Compound	Symmetry	Case	Functional	Remark	Result	expt.
pyrite-type RhO2(110) surface	-	3.4 Å film	mBEEF	doubtful: it includes the strain energy of another functional's geometry	surface energy 1.37 J/m²	-
ε-Ni3N	-	O substitutional on N (ON), 1 in 6	DFT-r2SCAN	-	density of states within about 0.4 eV of the Fermi level 0.663 states/eV per atom	-
Al3B2As5	Cm	P substitutional on As (PAs) (next to 2 Al and 2 B), 1 in 25	DFT-r2SCAN	-	lattice constant a 6.576 Å; lattice constant b 18.69 Å; lattice constant c 3.716 Å; mean distance from the doped site to its 4 nearest neighbours 2.241 Å; change in volume per atom -0.455 %	-
Sr2O5I(100) surface	C2	9.1 Å film	DFT-PBEsol	-	density of states within about 0.2 eV of the Fermi level 0.524 states/eV per atom	-
theta-TaN	P-6m2	Cl substituting for N, 1 in 18	DFT-HSE06	-	density of states within about 0.4 eV of the Fermi level 0.109 states/eV per atom	-
Co3In2O8	C2/m	(110) surface, 4.9 Å film	DFT-r2SCAN	-	ionization potential 5.56 eV	-
intermetallic Pt2Ni3	Pm	-	AM05	-	net magnetic moment 0.54 μB per atom	-
Ti(10-11) surface	P6/mmm	6.8 Å film	DFT-r2SCAN	-	calculated band gap 0.00 eV	bulk Ti (hexagonal): band gap = 0 eV (a metal, no gap)
TaRuRhGe (tantalum ruthenium rhodium germanide)	I-4m2	(100) face, 4.0 Å film	HSE12s+SOC	-	work function 4.34 eV	-
Ce2InGe2 (cerium indium germanide)	P4/mbm	-	DFT-r2SCAN	-	calculated band gap 0.00 eV	-
intermetallic Ti5MnRh4	P4/mmm	-	DFT-PBEsol	without LO-TO splitting	highest zone-center phonon frequency 345 cm⁻¹	-
intermetallic Ti2Ni9Zn	P4/mmm	neutral Ni on the Ti site (NiTi), 48-atom cell	DFT-PBEsol	-	mean outward shift of the defect site's first shell of neighbours -0.033 Å; largest shift of a host atom 0.041 Å	-